DFT results

With DFT-r2SCAN, we obtain for the 193Ir Mössbauer parameters of Cu<sub>2</sub>IrY<sub>2</sub> (space group #12) a quadrupole splitting (Ir) of -3.11 mm/s, a field gradient Vzz (Ir) of -18.9 ×10²¹ V/m² and a field gradient's asymmetry (Ir) of 0.63.

Calculations on Cs<sub>2</sub>PoF<sub>7</sub> (space group #15) with DFT-r2SCAN yield a nearest neighbours (Po–F) of 2.10 Å and a nearest neighbours (Cs–F) of 2.96 Å.

With r2SCAN+rVV10 with HSE06 band edges, we obtain for monolayer Bi2Te3 on Al(100) (remark: this method failed a lab check: a barrier's change between two contacts, against spectra) an electron barrier of -0.817 eV and a hole barrier of 1.255 eV.

With HSE06 + spin-orbit coupling, we obtain for hole-type charge carriers in Sr<sub>2</sub>OI<sub>2</sub> (space group #72) a highest power factor over relaxation time (300 K) of 7.9 ×10¹⁰ W/(m K² s), a highest power factor over relaxation time (600 K) of 15 ×10¹⁰ W/(m K² s) and a highest power factor over relaxation time (900 K) of 17 ×10¹⁰ W/(m K² s).

With DFT-r2SCAN, we obtain for IrCoCrMo (space group #47) a field gradient Vzz (Mo) of 1.42 ×10²¹ V/m², a field gradient's asymmetry (Mo) of 0.53, a quadrupole coupling size (Mo) of 0.753 MHz and a highest NQR line (Mo) of 0.215 MHz.

Calculations on Bi<sub>2</sub>AuSr<sub>4</sub>Sb<sub>2</sub> (space group #12) with r2SCAN+rVV10 yield a quadrupole coupling size (Au) of 787 MHz and a highest NQR line (Au) of 396 MHz.

With r2SCAN+rVV10 shifted to the HSE06 gap, we obtain for C12H11N3O (space group P21) a Abbe number of 4.7.

With r2SCAN + spin-orbit coupling, we obtain for BaMnCO<sub>3</sub>F<sub>2</sub> (space group #176) an orbital moments (spins along [−0.18 −0.36 1], Mn) of 0.001 μB and an orbital moments (spins along a, Mn) of 0.002 μB.